tetragonal Cs2HfBr4ClI (space group I4mm) was studied in LDA (remark: doubtful: it includes the strain energy of another functional's geometry), where its alloy formation enthalpy from the I4mm parent compounds Cs2HfBr5I and Cs2HfCl5I equals 2.604 meV per atom.